Computed values

r2SCAN meta-GGA gives BaGeN2 [Cmce] (for T = 600 K) a κL along a of 2.4 W/m·K, a κL along b of 1.0 W/m·K and a lattice part of the thermal conductivity along c of 2.2 W/m·K.